DFT results

Task: estimate the vdW-DF-cx result for a Hg atom occupying an Al lattice site in hexagonal Al₂RhZr₆ (space group No. 189) (1 out of 6) (remark: doubtful: it includes the strain energy of another functional's geometry).
Answer: substitution energy E_sub -0.07 eV

Q: What does PBEsol give for a Zn atom occupying a Cu lattice site in orthorhombic CuSiZr (space group No. 62) (1 out of 8)?
A: The average DOS within approximately ±0.4 eV of the Fermi level is 0.426 states/eV per atom.

Q: What does HSE06+D3(BJ) give for a Br atom occupying an O lattice site in orthorhombic FHHgO (space group No. 19) (1 out of 8) (remark: doubtful: it includes the strain energy of another functional's geometry)?
A: The substitution energy E_sub is 1.92 eV.

Q: What does HSE06 give for tetragonal CGe₂Si₅ (space group No. 82)?
A: The formation enthalpy is 0.10 eV atom⁻¹.

Task: estimate the r2SCAN result for Ba2La4As3N2 (space group I4/mmm).
Answer: average DOS within approximately ±0.4 eV of the Fermi level 0.253 states/eV per atom

Task: estimate the r2SCAN result for Hf8B3C5 (space group I4/mmm).
Answer: calculated band-gap energy 0.00 eV

Task: estimate the r²SCAN-L result for a neutral Ir-site vacancy in rhombohedral Ir₃Y₂Zn (space group No. 166) (24-atom simulation cell).
Answer: average DOS within approximately ±0.4 eV of the Fermi level 0.658 states/eV per atom

Task: estimate the r²SCAN+SOC result for a (110) slab of tetragonal Mo₂TaTi (space group No. 99) (4.4 Å thick film).
Answer: work function Φ 4.49 eV

Task: estimate the LDA result for Sr2Zn2In5Ga (space group Amm2) (remark: doubtful: it includes the strain energy of another functional's geometry).
Answer: mixing energy relative to SrZnIn₃ and SrZnGa₃ in the I4mm structure 0.239 meV/atom

Task: estimate the r2SCAN result for a (110) slab of tetragonal InLa₂Zn (space group No. 123) (13.3 Å thick film).
Answer: surface energy 0.86 J/m²

Task: estimate the HSEsol result for a (110) slab of tetragonal CuInSn₂ (space group No. 123) (11.3 Å thick film).
Answer: average DOS within approximately ±0.2 eV of the Fermi level 0.400 states/eV per atom

Q: What does HSEsol give for a (010) slab of orthorhombic MnRh₃Sc₂ (space group No. 65) (19.7 Å thick film)?
A: The calculated band-gap energy is 0.00 eV.

Q: What does PET-OMat-S (machine-learned potential) give for an Ir atom occupying a Ta lattice site in alpha-tantalum hemicarbide (1 out of 18)?
A: The substitution energy E_sub is 1.37 eV.

Q: What does PBEsol give for a Pb atom occupying an In lattice site in monoclinic AsInRb (space group No. 12) (1 out of 12)?
A: The calculated highest occupied to lowest unoccupied eigenvalue gap is 0.000 eV.

Q: What does HSE06 give for Ir2Cu3 (space group R-3m) (remark: doubtful: it includes the strain energy of another functional's geometry)?
A: The formation enthalpy is 0.08 eV atom⁻¹.

Q: What does r2SCAN give for neutral Cu at an interstitial site in orthorhombic ordered Ge₂.₅Si₄.₅C (space group No. 25) (32-atom simulation cell)?
A: The maximum displacement of a host atom from its unrelaxed position is 0.163 Å.